At the DFT-r2SCAN level, BaPdGe2Si (space group I4mm) shows a bulk modulus of 80 GPa.
At the r2SCAN+rVV10 level, GdSbTe (space group P4/nmm) shows a V/N of 28.3 Å^3/atom.
At the DFT-r2SCAN level, Mg3Ni2Ga (space group Fd-3m) shows a modulus of elasticity in shear of 55.9 GPa, a Young's modulus of elasticity of 138 GPa, a Poisson ratio of 0.24, a crystal density of 4.65 g/cc, an inverse volume compressibility of 87.0 GPa and an A^U of 0.16.
At the r2SCAN+U level, BaNi(PO4)2 (space group C2/m) shows a modulus of the nickel nuclear quadrupole coupling e²Qq/h of 4.17 MHz, a highest zero-field quadrupole resonance frequency of the Ni nuclei of 2.20 MHz, a main component V_zz of the EFG tensor at P of -2.16 ×10²¹ V/m² and an asymmetry parameter of the electric field gradient at P of 0.28.
At the r2SCAN+rVV10 level, C7H6INO4S (space group P21/c) shows a main component V_zz of the EFG tensor at N of -8.49 ×10²¹ V/m², an asymmetry parameter of the electric field gradient at N of 0.28, a modulus of the nitrogen nuclear quadrupole coupling e²Qq/h of 4.20 MHz, a highest zero-field quadrupole resonance frequency of the N nuclei of 3.45 MHz, a main component V_zz of the EFG tensor at S of 4.70 ×10²¹ V/m² and an asymmetry parameter of the electric field gradient at S of 0.38.
At the DFT-r2SCAN level, Ba(N3)Br (space group P2_1/m) shows a conduction-band density-of-states effective mass of 1.1 m₀, a N_c at 300 K of 2.7e+19 cm^-3, an energy of the next conduction band above the lowest one of 0.36 eV, an effective mass of a hole (m*_h) of 4.3 m₀, a hole density-of-states effective mass of 7.1 m₀ and an effective density of states in the valence band at 300 K of 4.7e+20 cm^-3.
At the DFT-r2SCAN level, CaCo2AsN (space group Cmcm) shows a stiffness matrix element C44 of 64.2 GPa, a stiffness matrix element C55 of 85.0 GPa and a stiffness matrix element C66 of 68.1 GPa.
At the r2SCAN+rVV10 shifted to the HSE06 gap level, Tl3TcBr7 (space group Cm) shows a n_∞ of 2.33, a high-frequency dielectric constant of 5.43, a 589 nm refractive index of 2.89, a Δn (long-wavelength limit) of 0.085, an optical birefringence at 589 nm of 0.538 and a photon energy at which the direct absorption coefficient reaches 1 μm⁻¹ of 2.16 eV.